Calculated properties

B3LYP-D4/C-PCM gives the second intermediate in the aqueous cleavage of the Ge-Ge bond of Ge(OH)3-GeH3 (a cluster model of germanium) by water (helped by NH3) (3 further explicit waters, etchant at 1 mol/L, associative path; at this point: with the bond broken and a new group on the center) a Ge-Ge distance (bond to the leaving group) of 4.092 Å.